Computed values

## double perovskite MnMgLa$_2$O$_6$
r²SCAN+U results
magnetic moment: 0.00 μ_B/atom

## BeNiCoSi [P2$_1$]
r2SCAN results
magnetic moment: 0.26 μ_B/atom

## HfZnMgO$_4$ [P4$_1$22]
r²SCAN+rVV10 results
magnetic moment: 0.00 μ_B/atom

## Ti$_2$Hf$_5$Sc$_2$N$_{10}$ [P$\bar{1}$]
r2SCAN results
magnetic moment: 0.00 μ_B/atom